When zirconium niobium tantalum germanide (Zr₂Nb₃TaGe₄) in Pm, no. 6 is calculated with MS-PBEl (remark: doubtful: it includes the strain energy of another functional's geometry), the enthalpy of mixing ΔH_mix from the P4/m end members Zr₅TaGe₄ and Nb₅TaGe₄ is -6.275 meV per atom.